the reaction CH2COH* → CHCOH* + H* on Rh(111) was studied in r²SCAN+rVV10//rev-vdW-DF2 (remark: not checked against measurements; the slab's lower magnetic state isn't used), where its reaction energy (each species adsorbed separately) equals -0.51 eV.

Within RPBE//rev-vdW-DF2, the reaction MoCp(NH)* → MoCpN* + H* on Mo/N-terminated β-Mo2N(001) (remark: this method puts whole depositions too far uphill) is found to have a reaction energy (each species adsorbed separately) of 0.52 eV.

Within r²SCAN+rVV10//rev-vdW-DF2, the reaction Mo(CH₂CHCH₂)* + O* → Mo* + CH₂CH(CH₂)O* on Mo(111) (remark: this method puts whole depositions too far uphill) is found to have a reaction energy (each species adsorbed separately) of 1.66 eV.

The reaction [C8H10O2Si]H* + RuO4 → [C8H10O2Si]ORuO2(OH)* at a full inhibitor layer of trimethoxy(phenyl)silane (bound by SiPh(OMe)3 + H* → SiC8H11O2* + CH4O; 2.1 per nm²), less one molecule per cell, on a-SiO₂ with a surface OH coverage of 4.1 per nm² (1.45 nm² cell) was studied in optB88-vdW//r²SCAN+rVV10 (remark: not checked against measurements; one patch of a glass that a learned potential made; the reference layer relaxed to a lower form; the slab has a lower form), where its reaction energy (from the separated reactants to the adsorbed products) equals -1.42 eV.

Within rev-vdW-DF2, the reaction cyclo[C(CHCH3)CCHCHCH]* + O* → cyclo[C(CHCH2)CCHCHCH]* + OH* on Ru(10-15) (remark: not checked against measurements) is found to have a reaction energy (each species adsorbed separately) of -0.23 eV.

Within RPBE//rev-vdW-DF2, the reaction H2O* + O* → 2 OH* on W(110) (remark: not checked against measurements) is found to have a reaction energy (each species adsorbed separately) of 0.22 eV.

Within RPBE//rev-vdW-DF2, the reaction CH₂CH* + O* → CH₂C* + OH* on the Pt(111) surface (remark: not checked against measurements) is found to have a reaction energy (each species adsorbed separately) of -0.25 eV.

The reaction HfCpCl3 → Hf(C5H5)Cl2* + Cl* (opening one of the surface's Si-Si bonds; HfCpCl3 = trichloro(cyclopentadienyl)hafnium) on Si(100) (2×1) reconstructed surface with every dimer atom capped by one H (1.18 nm² cell) was studied in rev-vdW-DF2//r²SCAN+rVV10 (remark: not checked against measurements), where its reaction energy (from the separated reactants to the adsorbed products) equals 0.49 eV.

the reaction Ir(CH3C(O)CHC(CH2)O)(acac)* → Ir(acac)* + CH3C(O)CHC(CH2)O* on Al/Ir-terminated IrAl(110) (acac: acetylacetonate) was studied in r²SCAN+rVV10//rev-vdW-DF2 (remark: this method puts whole depositions too far uphill), where its reaction energy (each species adsorbed separately) equals -0.17 eV.

The reaction O-H* + HfCl4 → O-HfCl3* + HCl at a full inhibitor layer of trimethoxy(phenyl)silane (bound by SiPh(OMe)3 + H* → SiC8H11O2* + CH4O; 2.5 per nm²) on amorphous HfO2 with 6.7 OH per nm² (1.19 nm² cell) was studied in rev-vdW-DF2//r²SCAN+rVV10 (remark: not checked against measurements; one patch of a glass that a learned potential made; other bonds change too), where its reaction energy (from the separated reactants to the adsorbed products) equals 0.44 eV and its reaction energy (from the separated reactants to the separated products) equals 0.52 eV.

The reaction Si-H + H2S → Si-SH + H2 of one molecule with one Si-H bond in hydrogenated amorphous silicon carbonitride (SiCN:H) with 39% H (modelled as Si36N22C28H54) (lowest found in a search over such bonds) was studied in PBE0-D3(BJ) on r²SCAN+rVV10 geometries (remark: the same calculation in r2SCAN+rVV10 missed its lab check on reaction energies; the glass is a bond-switching model), where its reaction energy (from the free gas and the empty glass, with the by-product removed to the gas, negative if favourable) equals -0.86 eV.

Within rev-vdW-DF2, the reaction Ti(NH3)CpCl3* → Ti(NH2)CpCl3* + H* on N/Ti-terminated TiN(100) (remark: this method puts whole depositions too far uphill) is found to have a reaction energy (each species adsorbed separately) of -0.40 eV.

Within HSE06-D3(BJ)//r²SCAN+rVV10, the reaction O-H* + TiCl4 → O-TiCl3* + HCl (first ligand exchange) on hydroxylated anatase TiO2(001), with 4.7 terminal OH per nm² (1.28 nm² cell) (remark: not checked against measurements; other bonds change too) is found to have a reaction energy (from the separated reactants to the separated products) of -0.38 eV, a reaction energy (from the separated reactants to the adsorbed products, before desorption) of -0.87 eV and a desorption energy of the gaseous product of 0.49 eV.

Within optB88-vdW//rev-vdW-DF2, the reaction Al(CH3)2Cl* → Al(CH3)Cl* + CH3* on Ni(111) (remark: this method puts whole depositions too far uphill; a bond is so stretched that an adsorbate may be little more than its pieces; a pose with a barely broken bond is lower) is found to have a reaction energy (each species adsorbed separately) of -0.44 eV.

Within rev-vdW-DF2, splitting of chemisorbed SiCl₂I into adsorbed SiClI and a chlorine adatom on Si-terminated CoSi₂(111) (remark: not checked against measurements) is found to have a reaction energy (each species adsorbed separately) of 0.03 eV.

the reaction Ti(N(CH3)2)2(Cp)* → Ti(N(CH3)2)2* + (Cp)* on Si-terminated TiSi(210) (axes b < c < a) was studied in optB88-vdW//rev-vdW-DF2 (remark: this method puts whole depositions too far uphill), where its reaction energy (each species adsorbed separately) equals 0.29 eV.